| Crystal | Symmetry | Case | Theory | Remark | Result |
|---|---|---|---|---|---|
| baddeleyite-type HfO2 | - | N_O, O site with Hf coordination number 3 and average bond distance 2.08 Å, supercell moment 0 μB for charge +3, 1 μB for charge +2, metastable atomic arrangement for charge +3 | DD-r2SCAN | one charge is never the lowest (negative U); a lower electronic state was found; the host itself traps this carrier about as well | transition level above valence band (+3/+2) 0.68 eV; transition level below conduction band (+3/+2) 5.90 eV |
| 4H-SiC | P63mc | B on Si's site next to F on C's site, in its lowest form at each charge | hybrid DFT (HSE06) | its two charges lie on unlike sites or axes; not checked against measurements | transition level above valence band (+2/0) 1.76 eV; pressure coefficient of the transition level's height above the valence band (+2/0) 3 meV/GPa; pressure coefficient of the transition level's depth below the conduction band (+2/0) -1 meV/GPa |